Computed values

GaIn₅P₆ in Pm, #6 by HSE06 hybrid DFT → lattice constant a 7.143 Å, lattice constant b 4.117 Å, lattice constant c 10.10 Å, density 4.640 g/cm³, mean distance to the nearest neighbour 2.490 Å, mean distance from Ga to its 4 nearest neighbours 2.422 Å
S₂Se₂TiZr, 2D sheet by BLYP (remark: doubtful) → work function 5.08 eV